Simulation summary

S2 Sn1 (110) surface [#205], film thickness 9.0 Å by optB88-vdW → surface energy σ 0.09 J m⁻²
anatase-type ZrO<sub>2</sub> (110) surface, film thickness 4.2 Å by GGA-PBE (remark: doubtful: it includes the strain energy of another functional's geometry) → surface energy σ 1.70 J m⁻²; vs expt.: ZrO2 (phase not stated): mean surface energy 0.6 J/m²
Au2 Cu1 (0001) surface [#164], film thickness 19.8 Å by EAM (force field) → surface energy σ 1.01 J m⁻²
Al2 As3 In2 P1 (010) surface [#8], film thickness 4.1 Å by GGA-PBEsol → surface energy σ 0.58 J m⁻²
Ba1 Si2 (110) surface [#141], film thickness 5.0 Å by PET-MAD-S 1.6 (machine-learned potential) → surface energy σ 0.56 J m⁻²
wurtzite ZnO [P63mc], (10-10) surface, 8.4 Å film by LDA+U (remark: doubtful: it includes the strain energy of another functional's geometry) → surface energy σ 1.15 J m⁻²
Al1 Ga1 N2 (100) surface [#31], film thickness 7.9 Å by LDA (remark: doubtful: it includes the strain energy of another functional's geometry) → surface energy σ 2.28 J m⁻²
L12 Fe<sub>3</sub>Pd (111) surface, film thickness 8.6 Å by MEAM (force field) → surface energy σ 1.98 J m⁻²
Sc3InN4 [P21/m], (010) surface, 4.9 Å film by GGA-PBE → surface energy σ 2.45 J m⁻²
Si6 Ta2 W1 (001) surface [#21], film thickness 13.1 Å by GGA-PBEsol → surface energy σ 2.48 J m⁻²
C1 N2 Nb1 Zr2 (010) surface [#44], film thickness 4.5 Å by r²SCAN → surface energy σ 1.59 J m⁻²
In2BrI [Amm2], (110) surface, 9.8 Å film by r²SCAN (remark: doubtful: it includes the strain energy of another functional's geometry) → surface energy σ 0.10 J m⁻²